PBEsol run on Hf5As4 (space group I4/m, No. 87) finished: mean atomic volume = 21.9 Å³/atom
HSE06 run on D022 Al3Nb (space group I4/mmm, No. 139) (remark: doubtful: it includes the strain energy of another functional's geometry) finished: E_f = -0.53 eV per atom
PBEsol run on MoGe (space group Pnma, No. 62) finished: electronic DOS in a window of about ±0.2 eV centered on the Fermi energy = 0.278 states/eV per atom
PBEsol run on CdRhSr2N (space group P4/mmm, No. 123) (remark: without LO-TO splitting) finished: maximum zone-center phonon frequency (no LO-TO splitting) = 730 1/cm
OFR2 run on ZrRhPdCo (space group Pmmm) finished: magnetic moment = 0.39 μB/atom
PBEsol run on IrRbCsCl4Br2 (space group I-4m2, No. 119) (remark: without LO-TO splitting) finished: maximum zone-center phonon frequency (no LO-TO splitting) = 325 1/cm
rVV10 run on NbW2Se6 (space group Cm) finished: mean atomic volume = 21.7 Å³/atom
PBEsol run on GeSi5 (space group P2/c, No. 13), (001) biaxial strain, ε = +1% finished: mean atomic volume = 20.7 Å³/atom
SevenNet-0 (machine-learned potential) run on Zr2S3 (space group C2/m, No. 12), under uniaxial strain of -1.5% in the [100] direction finished: strain energy = 1.218 meV/atom, applied uniaxial stress (σ > 0 for tension) = -1.249 GPa
r²SCAN run on Ru3YSi2 (space group P6/mmm, No. 191), (10-10) biaxial strain, ε = -1% finished: strain energy = 3.465 meV/atom, mean in-plane stress σ_∥ (positive = tensile) = -3.393 GPa
r²SCAN+rVV10 run on V3AlN2 (space group P63/mmc) finished: electronic DOS in a window of about ±0.4 eV centered on the Fermi energy = 0.831 states/eV per atom
r²SCAN run on Mg2SSe (space group Fmmm) finished: ΔE vs. Pmmn order = 0.127 meV/atom
r²SCAN+rVV10 run on LiLa2FeO6 (space group R-3), -2% biaxial strain in the (11-20) plane (remark: not the ground state; doubtful) finished: m_h* (harmonic average over directions) = 1.226 m₀
PBEsol run on La2RhIn8 (space group P4/mmm) finished: electronic DOS in a window of about ±0.4 eV centered on the Fermi energy = 0.417 states/eV per atom
rMS-RPBEl run on Au3Cu (space group P63/mmc) finished: calculated energy band gap = 0.00 eV [measured: Au3Cu (ordered L1_2, Pm-3m): band gap 0 eV (metallic, no gap)]
r²SCAN run on Hf3Pt (space group Pm-3n), on the lattice of Ti3Pt finished: electronic DOS in a window of about ±0.2 eV centered on the Fermi energy = 0.876 states/eV per atom